SOGGA run on Ag2HfSe3 (C2/m) finished: theoretical direct band gap = 0.819 eV
HSE06 run on Cu2NbVO6 (R3), -3% uniaxial strain along [0001] finished: theoretical direct band gap = 1.907 eV, elastic strain energy = 4.003 meV per atom, tension-positive uniaxial stress = -3.501 GPa
HSE06+D3(BJ) run on monoclinic C7H8N4S (#4) finished: theoretical direct band gap = 3.829 eV, directional harmonic mean hole mass ⟨1/mh*⟩⁻¹ = 5.102 m₀
M05 run on tetragonal InAl4PSb4 (#82), at 0.5 GPa finished: theoretical direct band gap = 2.667 eV
HSE06@PBE run on Al4GaNP4 (Imm2) finished: theoretical direct band gap = 1.439 eV
vdW-DF-cx run on monoclinic C6Br6 (#14) finished: theoretical direct band gap = 2.526 eV
AM05 run on rhombohedral Pb2MgSnTe4 (#160) finished: theoretical direct band gap = 0.594 eV
GLLB-SC run on C6H16O4P2 (P-1) finished: theoretical direct band gap = 6.790 eV